Relaxed structures from a DFT study of interstitial N at the threading mixed (a+c) dislocation in GaN (P63mc)

They can include metastable forms and reference structures, such as a clean host or a free molecule. Learned potentials proposed many of the starting structures, and made any amorphous part.

The defect in the dipole's cell (Ga336N337, charge +1), relaxed in r2SCAN with forces of up to 0.28 eV/Å left:
673
Lattice="19.2073 -19.3712 2.4399 18.9034 19.3712 -3.2153 0 0 10.3674" pbc="T T T"
N 21.72 9.212 -1.769
N 16.99 11.977 -1.825
N 23.35 11.993 -1.784
N 20.192 11.977 -1.736
N 15.576 14.823 -1.734
N 18.781 14.757 -1.623
N 21.949 14.759 -1.618
Ga 28.042 7.45 -1.517
Ga 13.71 10.112 -1.524
Ga 15.305 7.268 -1.367
Ga 26.455 10.163 -1.374
N 20.647 17.536 -1.405
N 17.475 17.569 -1.396
Ga 15.402 12.927 -1.254
Ga 24.914 7.426 -1.206
Ga 16.916 10.098 -1.247
Ga 23.309 10.157 -1.174
Ga 24.951 12.916 -1.179
Ga 26.615 4.723 -1.14
Ga 18.555 7.34 -1.131
Ga 21.761 7.385 -1.084
Ga 20.131 10.125 -1.132
Ga 18.611 12.889 -1.092
Ga 21.797 12.905 -1.072
Ga 17.242 15.695 -0.951
Ga 20.331 4.61 -0.917
Ga 23.503 4.653 -0.949
Ga 20.403 15.673 -0.909
Ga 28.582 2.101 -0.814
Ga 25.431 1.937 -0.72
Ga 19.109 18.456 -0.681
Ga 35.337 0.972 -0.605
Ga 32.203 1.265 -0.603
Ga 19.129 1.822 -0.633
Ga 22.283 1.87 -0.65
Ga 30.301 -0.499 -0.503
Ga 24.17 -0.875 -0.36
Ga 27.264 -0.731 -0.388
N 32.566 4.779 -0.383
N 7.083 4.647 -0.274
Ga 12.847 0.538 -0.126
Ga 34.169 3.785 -0.113
N 10.356 4.579 -0.105
N 8.865 7.404 -0.058
Ga 29.061 -3.293 0.026
Ga 9.883 0.843 0.036
Ga 6.737 0.915 0.048
Ga 3.575 0.922 0.066
N 10.532 10.221 0.11
N 12.121 7.325 0.234
Ga 16.777 -3.801 0.305
Ga 5.447 3.699 0.271
Ga 8.656 3.666 0.338
N 29.549 4.804 0.253
N 13.72 4.405 0.411
N 27.979 7.473 0.423
Ga 7.21 6.473 0.457
N 13.746 10.145 0.451
N 31.768 -4.477 0.586
Ga 11.927 3.572 0.564
Ga 10.427 6.412 0.649
N 15.337 7.267 0.606
N 26.408 10.185 0.57
N 12.198 -4.773 0.719
Ga 31.183 4.091 0.704
N 24.891 7.42 0.739
N 16.931 10.108 0.719
N 15.414 12.955 0.718
Ga 15.392 -6.59 0.823
Ga 31.363 -6.444 0.819
N 26.589 4.694 0.801
N 18.57 7.323 0.832
N 20.125 10.13 0.824
N 23.284 10.167 0.776
N 24.903 12.948 0.769
N 10.643 -7.438 0.878
N 17.128 4.498 0.928
Ga 29.605 6.61 0.873
N 21.761 7.374 0.87
Ga 12.084 9.195 0.888
N 18.599 12.912 0.868
N 21.766 12.928 0.882
N 20.358 4.578 1.043
N 23.515 4.626 1.002
Ga 13.675 6.279 1.031
N 17.215 15.727 1.012
N 20.364 15.707 1.046
N 33.505 -1.67 1.067
N 28.639 2.017 1.135
Ga 28.02 9.276 1.054
Ga 13.771 11.976 1.14
N 7.556 -7.388 1.235
Ga 13.84 -4.064 1.178
N 25.475 1.888 1.238
Ga 15.301 9.142 1.219
Ga 12.275 -6.585 1.327
N 9.229 -4.666 1.266
N 32.248 1.321 1.336
N 16.004 1.636 1.348
N 19.158 1.778 1.326
N 22.318 1.835 1.307
Ga 26.502 6.537 1.305
Ga 24.885 9.25 1.34
N 19.068 18.495 1.273
N 30.283 -0.509 1.415
N 35.368 1.03 1.353
Ga 28.189 3.845 1.391
Ga 16.961 6.386 1.414
Ga 18.529 9.185 1.423
Ga 16.98 11.955 1.395
Ga 10.694 -9.24 1.493
N 6.172 -4.607 1.502
Ga 33.365 -3.514 1.491
Ga 23.373 6.481 1.515
Ga 21.729 9.22 1.463
Ga 20.185 11.967 1.493
Ga 23.356 11.99 1.45
Ga 15.613 14.768 1.522
N 11.202 -1.984 1.562
N 21.058 -0.964 1.64
N 24.207 -0.916 1.593
N 27.321 -0.81 1.556
Ga 15.6 3.506 1.586
Ga 20.196 6.444 1.551
Ga 18.772 14.737 1.609
Ga 21.937 14.744 1.615
N 8.064 -1.847 1.688
N 14.756 -1.365 1.698
N 17.889 -1.058 1.711
Ga 18.807 3.648 1.74
Ga 25.128 3.744 1.667
Ga 9.169 -6.504 1.777
Ga 10.832 -3.822 1.847
N 4.907 -1.83 1.772
Ga 35.17 -0.841 1.785
N 12.829 0.571 1.803
Ga 21.992 3.699 1.758
N 34.142 3.861 1.821
Ga 17.469 17.542 1.832
Ga 20.63 17.516 1.824
N 22.989 -3.709 1.91
N 26.154 -3.663 1.918
N 29.279 -3.461 1.881
Ga 32.098 -0.595 1.899
N 19.85 -3.751 2
N 3.602 0.945 2.021
N 6.763 0.943 2.002
N 9.899 0.886 1.987
Ga 23.952 0.958 2.018
Ga 27.134 1.065 1.96
Ga 30.36 1.49 2.01
N 23.072 -14.723 2.13
N 24.804 -6.46 2.14
Ga 7.777 -3.707 2.138
Ga 17.66 0.828 2.096
Ga 20.793 0.91 2.062
Ga 33.855 2.01 2.139
N 19.901 -14.723 2.199
N 23.265 -9.227 2.249
N 21.612 -6.49 2.169
N 16.757 -3.884 2.242
Ga 14.65 0.576 2.246
N 5.474 3.723 2.228
N 21.63 -11.982 2.268
N 24.829 -11.965 2.251
N 20.089 -9.251 2.349
N 26.488 -9.191 2.312
N 28.056 -6.386 2.294
Ga 4.652 -3.69 2.267
Ga 25.842 -1.776 2.32
Ga 28.999 -1.627 2.282
N 8.688 3.703 2.301
N 16.783 -14.66 2.389
N 18.473 -11.972 2.429
N 18.465 -6.542 2.358
Ga 19.536 -1.885 2.422
Ga 22.687 -1.837 2.352
Ga 12.877 -1.403 2.403
Ga 9.71 -1.001 2.388
N 7.234 6.492 2.417
Ga 19.615 -18.45 2.547
Ga 16.38 -2.038 2.524
Ga 3.365 -0.92 2.507
Ga 6.531 -0.927 2.46
N 11.963 3.601 2.523
N 31.062 3.751 2.516
N 16.933 -9.26 2.611
Ga 24.614 -4.583 2.625
N 10.464 6.434 2.616
Ga 21.479 -15.682 2.734
N 15.333 -11.94 2.747
Ga 21.461 -4.626 2.665
Ga 27.872 -4.462 2.684
Ga 11.565 1.701 2.718
Ga 8.389 1.82 2.732
Ga 2.056 1.85 2.749
Ga 5.22 1.854 2.722
Ga 18.339 -15.676 2.848
Ga 23.225 -7.374 2.823
N 15.334 -6.562 2.762
N 31.408 -6.344 2.789
Ga 18.371 -4.688 2.843
N 29.544 6.539 2.811
Ga 20.062 -12.92 2.942
Ga 23.223 -12.906 2.854
Ga 21.692 -10.155 2.93
Ga 24.871 -10.122 2.904
Ga 20.078 -7.414 2.936
Ga 26.431 -7.317 2.872
Ga 7.102 4.616 2.948
Ga 32.67 4.68 2.865
N 12.117 9.199 2.86
Ga 28.081 -10.108 3.037
N 13.785 -9.242 3.003
N 13.721 -3.777 2.996
N 13.734 6.297 3.009
N 27.971 9.243 2.995
Ga 18.548 -10.165 3.112
Ga 10.36 4.532 3.108
N 13.737 12.049 3.104
Ga 16.938 -12.887 3.177
N 12.203 -11.896 3.192
Ga 16.961 -7.444 3.224
Ga 29.667 -7.267 3.156
N 26.448 6.488 3.248
Ga 8.847 7.379 3.158
N 15.317 9.162 3.189
N 12.213 -6.527 3.267
Ga 15.309 -4.724 3.319
N 28.095 3.741 3.331
N 24.855 9.232 3.286
Ga 10.48 10.182 3.322
Ga 15.41 -10.146 3.44
N 10.637 -9.207 3.434
N 33.291 -3.532 3.402
N 16.982 6.375 3.379
Ga 12.079 7.292 3.443
N 18.535 9.188 3.384
N 21.718 9.212 3.415
N 16.974 11.984 3.36
N 20.186 11.979 3.45
N 23.348 11.993 3.4
N 15.535 3.52 3.524
Ga 29.695 4.747 3.497
N 20.183 6.423 3.508
N 23.339 6.447 3.465
N 15.55 14.821 3.471
Ga 13.829 -12.802 3.588
Ga 31.739 -4.623 3.604
N 25.067 3.683 3.613
Ga 13.754 4.412 3.646
N 18.765 14.762 3.569
N 21.944 14.76 3.569
Ga 13.837 -7.447 3.663
N 9.107 -6.462 3.721
N 35.144 -0.811 3.738
N 18.765 3.619 3.698
N 21.944 3.655 3.711
Ga 28.041 7.45 3.667
Ga 13.688 10.136 3.671
N 10.736 -3.737 3.782
N 32.1 -0.593 3.834
Ga 15.3 7.275 3.819
Ga 26.455 10.163 3.81
N 20.647 17.535 3.78
N 17.472 17.568 3.791
Ga 12.265 -10.107 3.862
N 27.086 0.983 3.92
N 30.297 1.345 3.95
Ga 16.91 10.103 3.939
Ga 15.371 12.925 3.938
Ga 12.348 -4.728 3.966
N 17.614 0.787 4.045
N 20.744 0.861 4.015
N 23.899 0.9 3.974
Ga 26.617 4.718 4.044
Ga 24.915 7.425 3.978
Ga 23.308 10.157 4.01
Ga 24.949 12.916 4.005
Ga 10.71 -7.417 4.123
N 7.709 -3.656 4.083
N 33.85 2.083 4.089
Ga 17.082 4.548 4.142
Ga 18.554 7.341 4.053
Ga 21.762 7.385 4.101
Ga 20.128 10.126 4.052
Ga 18.601 12.891 4.093
Ga 21.793 12.905 4.113
N 4.599 -3.649 4.218
N 14.613 0.549 4.179
Ga 23.507 4.648 4.235
N 22.648 -1.889 4.306
N 25.816 -1.84 4.276
N 28.98 -1.768 4.25
Ga 33.514 -1.693 4.303
N 12.822 -1.325 4.339
N 9.651 -0.947 4.347
Ga 20.333 4.609 4.267
Ga 17.214 15.698 4.254
Ga 20.394 15.673 4.278
N 19.49 -1.94 4.376
N 6.473 -0.879 4.415
Ga 28.596 2.09 4.373
N 19.64 -18.42 4.503
Ga 7.584 -7.386 4.477
Ga 9.26 -4.691 4.511
N 16.38 -2.116 4.473
N 3.314 -0.878 4.461
Ga 22.292 1.867 4.534
Ga 25.45 1.918 4.465
Ga 19.106 18.454 4.505
N 21.422 -4.666 4.617
N 24.614 -4.62 4.584
Ga 35.355 0.983 4.583
Ga 32.207 1.257 4.572
Ga 15.982 1.71 4.571
Ga 19.133 1.821 4.551
N 21.498 -15.659 4.687
Ga 6.169 -4.623 4.739
N 27.905 -4.54 4.678
Ga 30.319 -0.518 4.669
N 11.502 1.789 4.676
N 2.008 1.89 4.702
N 5.176 1.895 4.676
N 8.35 1.871 4.688
N 18.346 -15.643 4.797
N 23.233 -12.889 4.808
N 23.209 -7.388 4.778
N 26.44 -7.339 4.837
N 18.299 -4.745 4.787
Ga 11.15 -2.072 4.796
Ga 24.199 -0.883 4.822
Ga 27.342 -0.803 4.785
N 32.57 4.782 4.8
N 20.055 -12.903 4.892
N 21.679 -10.152 4.881
N 24.879 -10.119 4.862
N 20.036 -7.433 4.883
Ga 8.035 -1.881 4.915
Ga 14.729 -1.285 4.936
Ga 17.871 -0.997 4.933
Ga 21.041 -0.925 4.867
N 7.084 4.646 4.91
N 28.107 -10.11 5.003
Ga 4.884 -1.852 5.002
N 16.908 -12.865 5.118
N 18.513 -10.165 5.056
N 29.71 -7.298 5.12
Ga 22.983 -3.674 5.137
Ga 26.18 -3.623 5.128
Ga 12.848 0.538 5.057
Ga 34.17 3.785 5.07
N 10.357 4.58 5.079
N 8.863 7.402 5.126
N 16.894 -7.475 5.167
Ga 19.843 -3.711 5.233
Ga 9.885 0.843 5.22
Ga 6.74 0.915 5.232
Ga 18.106 -17.502 5.262
N 15.193 -4.816 5.256
Ga 29.455 -3.531 5.308
Ga 3.58 0.923 5.25
N 10.521 10.214 5.298
Ga 19.956 -14.755 5.433
Ga 23.109 -14.749 5.359
N 15.354 -10.165 5.381
Ga 21.611 -6.463 5.4
Ga 24.785 -6.43 5.366
N 31.322 -4.43 5.422
N 29.548 4.805 5.436
N 12.12 7.328 5.418
N 13.76 -12.849 5.528
Ga 21.659 -11.991 5.501
Ga 24.837 -11.975 5.477
Ga 23.269 -9.215 5.479
Ga 26.467 -9.189 5.532
Ga 28.009 -6.376 5.498
Ga 16.782 -3.801 5.489
Ga 5.448 3.699 5.455
Ga 8.657 3.666 5.522
Ga 16.858 -14.709 5.63
Ga 20.114 -9.241 5.586
N 13.762 -7.482 5.602
Ga 18.486 -6.513 5.599
N 13.721 4.408 5.595
Ga 7.209 6.471 5.641
N 27.978 7.474 5.607
N 13.721 10.185 5.639
Ga 18.524 -11.988 5.669
Ga 11.929 3.573 5.748
N 12.202 -10.139 5.801
Ga 10.427 6.413 5.832
N 15.33 7.281 5.79
N 26.407 10.186 5.754
Ga 16.98 -9.27 5.852
N 12.199 -4.773 5.903
Ga 31.186 4.1 5.883
N 24.891 7.42 5.923
N 16.923 10.119 5.903
N 15.377 12.963 5.899
Ga 15.398 -11.976 5.988
Ga 15.393 -6.59 6.007
Ga 31.268 -6.366 5.955
N 26.59 4.694 5.985
N 18.567 7.328 6.015
N 20.12 10.134 6.008
N 23.282 10.168 5.959
N 24.899 12.949 5.953
N 10.643 -7.438 6.062
N 17.126 4.503 6.112
Ga 29.604 6.612 6.057
N 21.76 7.375 6.054
Ga 12.081 9.201 6.071
N 18.581 12.914 6.051
N 21.758 12.929 6.066
Ga 13.842 -9.271 6.247
N 33.508 -1.65 6.249
N 20.358 4.58 6.226
N 23.516 4.625 6.185
Ga 13.675 6.284 6.214
Ga 28.02 9.277 6.238
N 17.127 15.72 6.204
N 20.333 15.704 6.231
N 28.649 2.015 6.322
Ga 13.699 12.058 6.297
Ga 12.271 -11.934 6.435
N 7.555 -7.388 6.419
Ga 13.841 -4.064 6.361
N 25.481 1.883 6.421
Ga 15.287 9.164 6.396
Ga 12.275 -6.585 6.511
N 9.228 -4.666 6.45
Ga 33.241 -3.522 6.526
N 35.37 1.025 6.542
N 32.247 1.329 6.513
N 16.005 1.638 6.531
N 19.159 1.78 6.509
N 22.321 1.835 6.49
Ga 26.502 6.537 6.488
Ga 24.883 9.251 6.524
N 19.045 18.49 6.458
N 30.301 -0.529 6.591
Ga 28.19 3.845 6.573
Ga 16.957 6.393 6.596
Ga 18.522 9.191 6.606
Ga 21.725 9.223 6.646
Ga 16.952 11.971 6.576
Ga 23.351 11.992 6.634
Ga 10.693 -9.24 6.676
N 6.17 -4.607 6.687
N 11.202 -1.984 6.745
N 27.338 -0.833 6.731
Ga 20.194 6.447 6.734
Ga 23.372 6.481 6.698
Ga 20.174 11.972 6.675
Ga 15.436 14.791 6.654
N 21.063 -0.964 6.823
N 24.217 -0.918 6.776
Ga 15.599 3.509 6.769
Ga 25.13 3.742 6.847
Ga 18.72 14.741 6.786
Ga 21.918 14.746 6.797
N 8.064 -1.848 6.872
N 14.758 -1.363 6.882
N 17.891 -1.057 6.894
Ga 18.806 3.65 6.923
Ga 21.992 3.699 6.941
Ga 9.168 -6.504 6.962
Ga 10.832 -3.822 7.031
N 4.907 -1.83 6.957
Ga 35.168 -0.848 6.986
N 12.829 0.571 6.986
N 34.142 3.862 7.003
Ga 17.433 17.536 7.012
Ga 20.613 17.514 7.006
N 23.003 -3.708 7.091
N 26.192 -3.662 7.089
Ga 32.109 -0.573 7.09
Ga 27.139 1.058 7.129
N 18.059 -17.456 7.216
N 19.855 -3.75 7.183
N 3.603 0.945 7.205
N 6.763 0.943 7.186
N 9.899 0.886 7.171
Ga 20.794 0.911 7.244
Ga 23.954 0.958 7.2
Ga 30.372 1.518 7.204
N 23.074 -14.722 7.313
N 24.806 -6.459 7.325
Ga 7.775 -3.707 7.322
N 29.427 -3.532 7.277
Ga 17.661 0.829 7.279
Ga 33.856 2.011 7.322
N 19.905 -14.721 7.382
N 24.829 -11.966 7.435
N 23.266 -9.226 7.433
N 21.614 -6.489 7.352
N 16.76 -3.883 7.425
Ga 28.996 -1.605 7.448
Ga 14.65 0.577 7.43
N 5.474 3.724 7.412
N 21.63 -11.981 7.452
N 20.089 -9.249 7.533
N 26.484 -9.196 7.494
N 18.466 -6.541 7.542
N 28.045 -6.403 7.467
Ga 4.649 -3.69 7.452
Ga 22.69 -1.836 7.533
Ga 25.844 -1.777 7.502
N 8.689 3.704 7.484
N 16.785 -14.66 7.573
N 18.474 -11.971 7.613
Ga 19.538 -1.885 7.605
Ga 12.878 -1.403 7.587
Ga 9.71 -1.001 7.572
Ga 6.531 -0.928 7.644
N 7.236 6.495 7.601
Ga 19.624 -18.447 7.732
Ga 16.382 -2.037 7.707
Ga 3.364 -0.92 7.692
N 11.963 3.601 7.707
N 31.059 3.748 7.693
N 16.934 -9.259 7.794
Ga 21.466 -4.624 7.847
Ga 24.623 -4.582 7.799
N 10.464 6.435 7.799
Ga 21.482 -15.681 7.918
N 15.335 -11.938 7.93
N 15.335 -6.561 7.945
N 31.305 -6.275 7.929
Ga 27.82 -4.505 7.867
Ga 11.565 1.701 7.902
Ga 2.056 1.85 7.933
Ga 8.389 1.82 7.916
Ga 5.221 1.854 7.906
Ga 18.343 -15.673 8.032
Ga 23.223 -12.906 8.038
Ga 23.225 -7.372 8.007
Ga 18.374 -4.687 8.026
Ga 32.669 4.676 8.049
N 29.545 6.539 7.994
N 12.121 9.199 8.045
Ga 20.063 -12.918 8.126
Ga 21.692 -10.154 8.114
Ga 24.868 -10.124 8.088
Ga 20.079 -7.413 8.12
Ga 26.426 -7.327 8.06
Ga 7.103 4.618 8.132
Ga 28.076 -10.112 8.222
N 13.785 -9.241 8.187
Ga 31.074 -4.329 8.205
N 13.721 -3.776 8.178
N 13.734 6.296 8.193
N 27.971 9.243 8.178
Ga 18.548 -10.164 8.295
Ga 29.657 -7.275 8.332
Ga 10.36 4.532 8.292
Ga 8.85 7.383 8.343
N 13.786 12.008 8.276
Ga 16.938 -12.886 8.36
N 12.203 -11.895 8.376
Ga 16.962 -7.442 8.408
N 33.032 -3.571 8.445
N 26.447 6.491 8.431
N 15.332 9.147 8.367
N 12.213 -6.526 8.451
Ga 15.31 -4.723 8.502
N 28.092 3.749 8.512
N 24.856 9.232 8.47
Ga 10.488 10.191 8.508
Ga 15.411 -10.144 8.624
N 10.636 -9.206 8.617
N 16.985 6.371 8.561
N 23.338 6.45 8.648
Ga 12.079 7.29 8.627
N 18.539 9.186 8.566
N 15.534 3.52 8.707
Ga 29.695 4.748 8.682
N 20.184 6.423 8.691
Ga 13.831 -12.8 8.773
Ga 13.837 -7.446 8.846
N 25.061 3.693 8.793
Ga 13.753 4.41 8.829
N 9.106 -6.462 8.904
N 35.091 -0.835 8.933
N 18.764 3.618 8.881
N 21.941 3.657 8.894
Ga 12.265 -10.106 9.046
N 10.734 -3.737 8.966
N 32.074 -0.569 9.023
Ga 12.348 -4.727 9.149
N 27.057 1.014 9.088
N 30.287 1.364 9.138
N 17.611 0.788 9.228
N 20.738 0.862 9.197
N 23.887 0.906 9.156
Ga 10.709 -7.416 9.307
N 7.704 -3.656 9.268
N 33.843 2.087 9.271
Ga 17.083 4.546 9.326
N 4.587 -3.65 9.403
N 28.879 -1.639 9.384
N 14.611 0.549 9.363
N 22.63 -1.89 9.487
N 25.781 -1.83 9.458
Ga 33.425 -1.751 9.467
N 12.82 -1.325 9.522
N 9.648 -0.947 9.531
N 19.482 -1.941 9.559
N 3.303 -0.881 9.645
N 6.468 -0.88 9.599
N 19.641 -18.421 9.687
Ga 7.581 -7.385 9.66
Ga 9.258 -4.691 9.694
N 16.376 -2.117 9.657
N 21.404 -4.67 9.797
N 24.564 -4.628 9.756
N 27.759 -4.551 9.813
Ga 15.98 1.711 9.755
N 21.498 -15.659 9.871
Ga 6.162 -4.622 9.922
N 11.5 1.788 9.86
N 2.002 1.888 9.886
N 5.173 1.894 9.86
N 8.348 1.871 9.872
N 18.346 -15.644 9.981
N 23.234 -12.889 9.992
N 24.881 -10.118 10.046
N 23.206 -7.392 9.961
N 26.447 -7.335 10.026
N 18.292 -4.747 9.97
Ga 11.148 -2.072 9.979
N 20.055 -12.903 10.075
N 21.679 -10.153 10.065
N 20.033 -7.435 10.067
Ga 8.031 -1.881 10.099
Ga 14.726 -1.285 10.119
Ga 17.866 -0.997 10.117
Ga 21.029 -0.923 10.051
N 18.513 -10.166 10.239
N 28.113 -10.1 10.189
N 31.181 -3.689 10.191
Ga 4.876 -1.852 10.185
N 16.908 -12.866 10.301
N 29.741 -7.253 10.32
Ga 22.953 -3.674 10.323
Ga 26.085 -3.617 10.332
Ga 18.106 -17.503 10.448
N 16.892 -7.476 10.35
N 15.19 -4.817 10.439
Ga 19.832 -3.712 10.418
Ga 23.109 -14.749 10.543
Ga 19.956 -14.755 10.617
N 15.353 -10.166 10.565
Ga 21.608 -6.464 10.584
Ga 24.781 -6.432 10.551
N 13.76 -12.852 10.712
Ga 21.659 -11.992 10.685
Ga 24.838 -11.974 10.661
Ga 23.268 -9.217 10.663
Ga 26.469 -9.185 10.718
Ga 28.01 -6.352 10.7
Ga 16.858 -14.709 10.814
Ga 20.113 -9.242 10.77
N 13.761 -7.483 10.786
Ga 18.485 -6.514 10.783
Ga 18.524 -11.989 10.853
N 12.202 -10.139 10.985
Ga 16.979 -9.271 11.036
Ga 15.398 -11.977 11.172
Ga 13.842 -9.272 11.431
Ga 12.272 -11.933 11.619
N 18.048 -17.463 12.4
